Simulation summary

Formula, Symmetry, Case, Method, Remark, Result
"hydroxylated hexagonal (wurtzite) ZnO(101̄0) with terminal OH at 3.0, bridging OH at 3.0 and H₂O at 3.0 per nm²", -, "adsorbed product of the step O-H* + Si2Cl6 → O-Si(SiCl3)Cl2* + HCl (SiCl3 = trichlorosilyl), adsorbate coverage of 0.75 per nm²", r²SCAN on r²SCAN+rVV10 geometries, the product may have lower forms, vacuum-level shift upon adsorption (vs. the adsorbate-free surface) 0.48 eV
sulfur diffusion along the CSL heterointerface of Rh(111) and O-terminated low-quartz SiO₂(0001), -, "commensurate 13:4 interface supercell, rotated 13.9°, SiO₂ strained -1.5%/-1.5%", DFT-r2SCAN, this method missed its lab check; an idealized interface, energy of the segregated solute minus that at its most stable site in bulk Rh -1.96 eV
diamond cubic Si, Fd-3m, "Te on Si's site, neutral", HSE06 (partly with r²SCAN force constants) + T-matrix and Boltzmann transport, "the same calculation in r2SCAN missed its lab check; rough, as it's largely extrapolated to long waves; rough, as its electronic state depends on the k-points; the force constants are rough", "lattice thermal conductivity κL (300 K, 1e21 defects/cm³) 19.0 W/m-K"
α-cristobalite SiO₂(101) slab with 4.9 single Si–OH groups per square nanometer of surface, -, "reaction Al-O-H* + SiCl4 → Al-O-SiCl3* + HCl (next cycle's ligand exchange; following O-H* + AlMe3 → O-AlMe2* + CH4 and then O-AlMe2* + H2O → O-AlMe(OH)* + CH4 and then O-AlMe(OH)* + H2O → O-Al(OH)2* + CH4; the grafted Al is bonded to one O and one OH of the surface), cell area 1.63 nm²", RPBE//r²SCAN+rVV10, not checked against measurements; the starting surface has a lower form, pre-reaction adsorption energy (negative = energetically favorable) 0.22 eV; E_rxn (non-interacting reactants to non-interacting products) -0.41 eV; reaction energy from isolated reactants to adsorbed products (before desorption) -0.31 eV; desorption energy of the gas-phase product -0.10 eV
an O vacancy with added S near the interface of amorphous HfO2 on amorphous In2O3, -, 6.5 Å into the amorphous In2O3 from interface 1, DFT-HSE06, one site in one model, "net spin moment of the cell at charge +2 0.00 Bohr magnetons; closest-neighbor bond length of the S atom, to O, charge state +2 1.680 Å; IAO charge of the S atom, charge state +2 0.17 e"
substitutional nitrogen on the silicon site in the vicinity of the polar-face 4H-SiC/SiO₂ interface, -, "in 4H-SiC, 0.6 Å from C-face SiO₂/4H-SiC(0001̄) interface 2, site coordinated by 4 C", DFT-HSE06, one site in one model, "net spin moment of the cell at charge +1 0.00 Bohr magnetons; closest-neighbor bond length of the N atom, to Si, charge state +1 1.751 Å; IAO charge of the N atom, charge state +1 -1.07 e"
protonolysis reaction SiBr₂(NH₂)₂(g) + NH₃(g) → SiBr(NH₂)₃(g) + HBr(g), -, -, r²SCAN-D4//ωB97X-D3(BJ), -, ΔH of reaction at 298 K 27.1 kJ/mol
Pd₂Si, "P6̄2m, #189", Znᵢ defect, optB86b-vdW on r²SCAN geometries, not checked against measurements, E_sol(Zn) vs. bulk Zn 0.02 eV
an adlayer of C2H5 on Al/Cu-terminated η2-CuAl(001) (axes b < c < a), -, 1.23 nm² cell, RPBE//rev-vdW-DF2, not checked against measurements, "E_form per adsorbate (mean, 6.5 nm⁻², reference states CH₄(g), H₂(g)) 1.82 eV; E_form per adsorbate (mean, 8.1 nm⁻², reference states CH₄(g), H₂(g)) 2.15 eV"
amorphous InGaZnO_x (In/Ga/Zn molar ratio 1/2/1), -, "Ga atom (with a share of the trapped electrons; neighbours O at 1.85, 1.90 and 1.93 Å; nearest metal Ga at 2.48 Å; 1.8 Å from the defect) at an O vacancy (charge 0; the missing O was bonded to 1 In and 2 Ga; nearest metals Ga at 1.5 Å, Ga at 1.8 Å, In at 2.9 Å, In at 2.9 Å and Zn at 3.2 Å)", DFT-r2SCAN, a learned potential made the glass, increase in s-electron count within the atomic sphere relative to the same atom without the defect 0.07
gas-phase protolysis ScCp3 + CH3OH → Sc(CH3O)Cp2 + CpH, -, -, r²SCAN-D4//ωB97X-D3(BJ), the same calculation in ωB97M-V missed its lab check on transition metals' reaction enthalpies, ΔH of reaction at 298 K -48.8 kJ/mol
reaction WH2Cp2* + O* → WH2(cyclo[CCHCHCHCH])(Cp)* + OH* on W(110), -, -, harmonic transition-state theory on r²SCAN+rVV10//rev-vdW-DF2, "the same calculation in rev-vdW-DF2 missed its lab check on barriers; an adsorbate's ring lies on the surface, and has nearly left its metal", "log10(kf/s⁻¹) at 200 °C, per site at unit coverages -3.1; log10(kf/s⁻¹) at 300 °C, per site at unit coverages -0.3; log10(kf/s⁻¹) at 400 °C, per site at unit coverages 1.7; log10(k_rev/s⁻¹) at 300 °C, per site at unit coverages 4.0"
pristine iridium (111) substrate, -, "C atom (bonded to 3 H and C) of intact adsorbed HNEtMe, adsorbate coverage of 0.98 per nm²", RPBE ΔSCF on r²SCAN+rVV10 geometries, not checked against measurements, "core-level C 1s binding-energy shift (relative to C bonded to 3 H and C in gaseous HNEtMe, after adding the adsorbate-free surface's work function) -0.71 eV"
bare NiAl(110) surface, -, "ordered monolayer of the alkyne C6H10 (R-C≡CH → RCC* + ½ H2, R = butyl), areal density 4.33 nm⁻², 1-molecule supercell", BEEF-vdW on rev-vdW-DF2 geometries, not checked against measurements, "average reaction energy per adsorbate (uncoated surface and gas as reference, negative = favourable) -1.05 eV; work function of the surface without the monolayer 4.93 eV"
β-Ga2O3, C2/m, "In on Ga's site next to Mg on Ga's site, charge +1, spin 1, on the Ga site with 6 O at a mean 2.00 Å and the Ga site with 6 O at a mean 2.00 Å, about C1 symmetry, nucleus: O with 2 Ga at 1.91 to 2.10 Å and 1 Mg at 2.12 Å, 3.17 Å from the atom with the most spin", DFT-HSE06, -, ¹⁷O HFC principal value Aii (lowest in magnitude) 37.7 MHz; intermediate-magnitude principal value of the ¹⁷O hyperfine tensor 38.8 MHz; principal component of A(¹⁷O) with the largest absolute value -156 MHz; core-polarization contribution to the ¹⁷O isotropic hyperfine coupling constant 55.0 MHz
bare (101̄0) surface of GaN, -, "etch step PF3(g) → F (on 1 Ga) + PF2 (on 1 Ga and 1 N), with the surface's Ga-N formed, and Ga-N parted (PF3 breaking its P-F bond), cell area 0.99 nm²", rev-vdW-DF2//r²SCAN+rVV10, not checked against measurements; the path starts from an adduct; the saddle covers only a later part of the step, "activation energy from the adsorbed state 0.04 eV; TS energy relative to isolated reactants -0.45 eV; Ea,overall (largest value of later-state energy minus earlier-state energy) 0.04 eV"
galena (PbS), "Fm3̄m, #225", Asᵢ defect, r²SCAN+rVV10 with HSE06 band edges, "a lower state may be missing; the guest may have taken a host atom's site; spin-orbit coupling matters here, and is left out; a charge may not be stable; this method missed its lab check", (3+/+) transition level above the valence band 0.28 eV; (3+/+) transition level below the conduction band 0.53 eV
gas-phase ion-pair formation e⁻ + PH(NEtMe)2 → P(NEtMe)2⁺ + H⁻ + e⁻, -, -, B2GP-PLYP-D3(BJ)//ωB97X-D3(BJ), not checked against measurements, thermodynamic threshold energy at 0 K 7.89 eV
In at the coincidence interface of Rh(111) with β-Si3N4(0001), -, "one solute atom per 1.56 nm², matched at 25:3 surface cells, rotated by 30°, Si3N4 strained by 2% and 2%", DFT-r2SCAN, "not checked against measurements; an idealized interface, with no sites tried inside the Si3N4", segregation energy at the preferred site with respect to the substitutional position in bulk Rh (negative = exothermic) -0.76 eV
alpha-Al₂O₃, -, "Zr_{Al}-Mg_{Al}, most stable geometry for each charge state", HSEsol, the supercell may bias an open shell's anisotropy; not checked against measurements, "algebraically smallest eigenvalue of Pij, the elastic dipole tensor, in the -1 charge state with EF at the valence-band edge (positive if the crystal expands) 18.1 eV; median eigenvalue of Pij for q = -1 and EF = Ev (positive = lattice expansion) 30.3 eV; largest principal elastic dipole component, q = -1, Fermi level referenced to and set at the VBM (positive sign for lattice dilation) 32.9 eV"
4H-SiC, "P6₃mc, #186", "complex formed by a vanadium-on-silicon substitution and antisite carbon on the silicon sublattice, 4H polytype, charge +1, Cs symmetry, local vibrational mode: the 3rd highest of 6 found about its light atoms, in a phonon gap", DFT-r2SCAN, "its lab check passed, but had no case like this; the defect has a further local mode, which wasn't calculated", harmonic frequency ω 697 1/cm; ω_harm (¹²C → ¹³C at the defect's C) 695 1/cm; ω_harm (¹²C → ¹³C at one C 1.68 Å from defect C) 693 1/cm
amorphous InGaZnO_x (In/Ga/Zn molar ratio 2/3/1), -, "O atom (bonded to 2 Ga and 1 Zn; 2.99 Å from the defect) at an O vacancy holding one H (charge +1; as H on metal; the missing O was bonded to 3 In; nearest metals In at 2.0 Å, In at 2.1 Å, In at 2.4 Å, Ga at 3.1 Å and Zn at 3.3 Å)", HSE06 on r²SCAN geometries, such values missed their lab check; a learned potential made the glass, nuclear quadrupole coupling constant C_Q of ¹⁷O 5.98 MHz
"first transition state in the aqueous cleavage of the Si-Ge bond of SiH-Ge at a corner of a ten-atom cage cut from silicon and capped with H, as on a (111) face, with Si elsewhere (a cluster model of SiGe) by F⁻", -, "3 further explicit waters, etchant at 1 mol/L, associative path; at this point: Si-F forms", B3LYP-D4/C-PCM, -, Si–Ge_LG distance (LG: leaving group) 2.475 Å; magnitude of the imaginary vibrational frequency 97 1/cm; bond-forming Si–F distance 2.221 Å; angle between the incoming and leaving groups at the reaction center 175 °
BAs (space group F-43m) doped with Te to 1.1×10²¹ cm⁻³ (3.12% substitution of As), -, "periodically repeated neutral dopants, lattice constants fixed at the undoped r2SCAN values, no SOC", TASK on r²SCAN geometries, not checked against measurements, "rms electron–impurity matrix element times supercell volume at momentum transfer 0.66 Å⁻¹, 0.01 eV from the band edge 27 eV Å³"
3R-MoS₂, "R3m, #160", Ru_{Mo} defect, DD-RSH-CAM, less sure for a partly filled d or f shell; a lower state may be missing, (0/-) acceptor level below the conduction band 0.30 eV
amorphous In-Ga oxide (In:Ga = 1:2), -, "In atom (bonded to 4 O; 3.12 Å from the defect) at interstitial H (charge -1; as H on metal; nearest metals In at 1.7 Å, In at 2.3 Å, Ga at 3.0 Å, In at 3.1 Å and Ga at 3.1 Å)", HSE06 on r²SCAN geometries, "such values missed their lab check, which had only other elements; a learned potential made the glass; usually not the lowest form at this charge", C_Q (e²qQ/h) of ¹¹⁵In -313 MHz
MoO₂Br₂* → MoOBr₂* + O* on Mo(321) already carrying 16.2 × 10¹⁴ B adatoms/cm², -, supercell area of 1.11 nm², optB88-vdW//rev-vdW-DF2, "the same calculation in rev-vdW-DF2 missed its lab check on clean surfaces' barriers; it may split as it lands; the barrier may be too high, as the path starts above the reactants' lowest state; the surface itself rearranges; the layer rearranges into a higher form than its reference, and a lower one may exist; the search may have missed a lower arrangement of the layer; a lower path, on which other bonds change too, may exist; further bonds break past the saddle", reaction barrier measured from the adsorbed reactant 0.98 eV
"SiH₃Cl* → SiH₂Cl* + H* on a RuSi(110) slab (CsCl type, Ru/Si-terminated) with a preadsorbed Si coverage of 14.4 nm⁻²", -, supercell area of 0.97 nm², harmonic transition-state theory on RPBE//rev-vdW-DF2, -, log10 of the reaction probability per gas-surface collision at 300 °C -12.7
otherwise clean InN(10-10), -, "reaction NH3(g) + CH3* → NH2* + CH4(g) (exchange with a surface group; the molecule's H atom bonds to the surface group's C atom, and the rest of the molecule stays on the surface) at a surface In atom, a neighbouring N bears H, 1.61 nm² cell", transition-state theory on HSE06-D3(BJ)//r²SCAN+rVV10, not checked against measurements; the barrier may be largely the molecule's release from another site, "log10 of the number of barrier crossings per second per free site from the gas at 1 Torr, 400 °C 1.6; log10 of the number of barrier crossings per second per free site from the gas at 1 Torr, 550 °C 1.6; log10 of the number of barrier crossings per second per free site from the gas at 1 Torr, 700 °C 1.7; log10 k_ads→TS (k in s⁻¹) at 400 °C 1.9; log10 k_ads→TS (k in s⁻¹) at 550 °C 3.9; log10 k_ads→TS (k in s⁻¹) at 700 °C 5.3"
"gas-phase oxidative addition of HBr to the acetylacetonate complex Rh(C₂H₄)₂(acac), yielding the bromine-bearing product RhH(C₂H₄)₂(acac)Br", -, acac: acetylacetonate, ωB97X-D3(BJ), -, Hirshfeld charge of the rhodium atom in the product 0.41 e
HfO₂, "Pca2₁, #29", "W_{Hf} defect, charge -3, spin 1/2, about C1 symmetry, nucleus: W with 5 O at 2.03 to 2.32 Å and 1 Hf at 2.92 Å, part of the defect and with the most spin", DFT-HSE06, the electron may be partly the host's own, spin density integrated over the atom's Voronoi cell 0.846 electrons; spin-up minus spin-down s occupation in the atom's PAW sphere 0.071 electrons; atomic p spin population ρp (PAW sphere) 0.001 electrons; atomic d spin population ρd (PAW sphere) 0.767 electrons
gaseous GaCl2(NHtBu), -, name: (tert-butylamido)dichlorogallium, binary-encounter-Bethe (BEB) theory on G0W0 levels//ωB97X-D3(BJ), not checked against measurements, electron-impact ionisation rate coefficient for Maxwellian electrons at kT = 2 eV 4.2e-16 m³/s; electron-impact ionisation rate coefficient for Maxwellian electrons at kT = 3 eV 3.9e-15 m³/s; electron-impact ionisation rate coefficient for Maxwellian electrons at kT = 5 eV 2.8e-14 m³/s; electron-impact ionisation rate coefficient for Maxwellian electrons at kT = 10 eV 1.6e-13 m³/s